{"formula": "SrPbSi", "sg": "Pnma", "xc": "HSE06 hybrid DFT", "electronic density of states near the Fermi level (within about 0.4 eV) [states/eV per atom]": 0.388}
{"formula": "monoclinic Bi2Sb2Se3Te3", "sg": "C2/m", "case": "point defect V_Te⁰ (6-fold site), 30 atoms per supercell", "xc": "MGGAC", "computed largest eigenvalue gap in the neighborhood of the Fermi level [eV]": 0.274, "computed energy separation between the highest filled and lowest empty states [eV]": 0.000}
{"formula": "rhombohedral SnGe2Si3N8", "sg": "R-3m", "case": "point defect O_N (next to 1 Ge and 3 Si), on 1 of 16 sublattice sites", "xc": "BLYP+D3(BJ)", "remark": "doubtful: it includes the strain energy of another functional's geometry", "energy of substitution [eV]": -1.39}
{"formula": "orthorhombic Ca3Cu2O5", "sg": "Immm", "case": "(010) surface, 5.7 Å thick film", "xc": "optPBE-vdW", "ionization energy [eV]": 4.01}
{"formula": "tetragonal CaMg4Ag2", "sg": "P4_2/mnm", "xc": "PET-OMAD-S (machine-learned potential)", "bulk modulus K [GPa]": 44}
{"formula": "orthorhombic TlFeBr4", "sg": "Pnna", "case": "(001) surface, 10.1 Å thick film", "xc": "HISS", "remark": "not the ground state", "net spin moment [μ_B/atom]": 0.83}
{"formula": "rhombohedral Mg2Rh3Ge2", "sg": "R-3m", "xc": "PBEsol+DMFT", "largest local d moment surviving at long times in the paramagnet [Bohr magnetons]": 0.052, "largest equal-time local magnetic moment of any d shell [Bohr magnetons]": 1.146}
{"formula": "Ni2AuIn", "sg": "P6mm", "case": "(10-10) surface, 10.2 Å film", "xc": "r2SCAN meta-GGA", "workfunction [eV]": 4.45}